First-principles data

r²SCAN predicts that AgMo6Se8 [R-3] has an interband ε2 (3 eV) of 14 and an interband ε2 (5 eV) of 13.
r²SCAN gives YMg₅Pd₆ [#10] an interband ε2 (3 eV) of 7.2 and an interband ε2 (5 eV) of 4.2.
r²SCAN predicts that ScNbAs₂ [#160] has an interband ε2 (3 eV) of 18 and an interband ε2 (5 eV) of 11.
r2SCAN+rVV10 predicts that InBi₄ [#12] has an interband ε2 (0.5 eV) of 148, an interband ε2 (0.75 eV) of 93, an interband ε2 (1 eV) of 66, an interband ε2 (1.25 eV) of 48, an interband ε2 (1.5 eV) of 35 and an interband ε2 (2 eV) of 18.